Q: What does ωB97M-V//r²SCAN+rVV10 give for the reaction Si3H8(g) → Si2H5* + SiH3* (dissociative adsorption; Si2H5 goes to the Ge atom and SiH3 to the Si atom) at the two atoms of one dimer (bare Si and bare Ge) on otherwise H-passivated Si(001)-2×1 surface (slab model with a 2.36 nm² lateral cell) (remark: r2SCAN+rVV10 missed its lab check on barriers)?
A: The barrier height referenced to the adsorbed state is 0.37 eV, the relative energy of the transition state (zero = separated reactants) is -0.39 eV, the activation energy of the reverse reaction is 2.33 eV and the energetic span δE, max(E_j − E_i) with state j after state i is 0.37 eV.

Task: estimate the ωB97M-V//r²SCAN+rVV10 result for the etch step (*Si)2SiF2 + HF(g) + HF(g) → (*Si)SiF3 + *SiH + HF(g) (HF breaking the Si-Si back bond, with a second HF as the proton's relay; once the site has reacted with 1 HF) on Si(111) with every top Si atom bearing a single H (periodic surface cell, 1.15 nm² in area) (remark: r2SCAN+rVV10 missed its lab check on barriers).
Answer: E(TS) − E(adsorbed state) 1.67 eV, apparent activation barrier relative to the separated reactants 1.01 eV and transition-state energy relative to the adsorbed products 2.54 eV

Q: What does optB88-vdW//r²SCAN+rVV10 give for the reaction BuSH → SBu* + H* (by S-H scission, opening one of the surface's Si-O bonds; BuSH = butanethiol) on α-cristobalite SiO2(101) with 4.9 Cl per nm² (1.63 nm² cell) (remark: r2SCAN+rVV10 missed its lab check on barriers; a lower path may exist)?
A: The surface reaction barrier starting from the adsorbed state is 2.07 eV and the ΔE_TS (vs. separated reactants) is 1.51 eV.

Task: estimate the PBE0-D3(BJ) on r²SCAN+rVV10 geometries result for the reaction Hf-O + NH3 → Hf-NH2 + H-O of one molecule with one Hf-O bond in amorphous HfO2 network (for one 2.2 Å bond chosen as representative, with 6 O around the Hf under attack and 4 Hf around the leaving O, at 99°, 102° and 105° to the bond) (remark: barely checked against measurements; a learned potential made the glass; other bonds change too; probably about 0.2 eV too low, to judge by coupled cluster on molecules; the search is unsure in glasses with a metal; includes the molecule's move from another atom, where it may react more easily; the attacked bond doesn't fully break).
Answer: energy barrier relative to the most stable pre-reaction complex at the bond 3.24 eV